{"compound": "zinc blende AlN with Mg on 8.33% of the cation sites and Si on 8.33% of the cation sites", "system": "stress-free, one quasi-random Al40Mg4Si4N48 cell", "method": "r2SCAN", "remark": "not checked against measurements", "energy relative to the wurtzite phase [meV per formula unit]": 23.7}
{"compound": "h-BN-like GaN with 20.8% Sc substitution on the cation sublattice, layers constrained to be planar", "system": "no applied stress, one SQS realization with cell contents Ga38Sc10N48", "method": "LDA", "remark": "not checked against measurements", "energy relative to the wurtzite phase [meV per formula unit]": 289.1}
{"compound": "h-BN-like Al0.75Sc0.25N with 12.5% Lu substitution on the cation sublattice, layers constrained to be planar", "system": "no applied stress, one SQS realization with cell contents Al30Sc12Lu6N48", "method": "r2SCAN+rVV10", "remark": "not checked against measurements", "energy relative to the wurtzite phase [meV per formula unit]": 95.4}
{"compound": "layered hexagonal (held flat) AlN with In on 8.33% of the cation sites, with the dopants filling adjacent basal planes in turn", "system": "stress-free, Al44In4N48 cell", "method": "r2SCAN+rVV10", "remark": "not checked against measurements", "energy relative to the wurtzite phase [meV per formula unit]": 273.3}
{"compound": "rock salt GaN with Sc on 16.7% of the cation sites", "system": "stress-free, one quasi-random Ga40Sc8N48 cell", "method": "PBEsol", "remark": "the same calculation in r2SCAN+rVV10 missed its lab check", "energy relative to the wurtzite phase [meV per formula unit]": 559.5}
{"compound": "zinc blende GaN with Zn on 12.5% of the cation sites and Ti on 12.5% of the cation sites", "system": "stress-free, one quasi-random Ga36Zn6Ti6N48 cell", "method": "r2SCAN+rVV10", "remark": "not checked against measurements", "energy relative to the wurtzite phase [meV per formula unit]": -9.8}
{"compound": "zinc blende AlN with Mg on 4.17% of the cation sites and O on 4.17% of the anion sites", "system": "stress-free, one quasi-random Al46Mg2N46O2 cell", "method": "LDA", "remark": "not checked against measurements", "energy relative to the wurtzite phase [meV per formula unit]": 47.4}
{"compound": "h-BN-like Al0.75Sc0.25N with 6.25% Si and 2.08% compensating vacancies on the cation sublattice, constrained to be planar", "system": "no applied stress, one SQS realization with cell contents Al32Sc12Si3N48", "method": "LDA", "remark": "not checked against measurements", "energy relative to the wurtzite phase [meV per formula unit]": 89.6}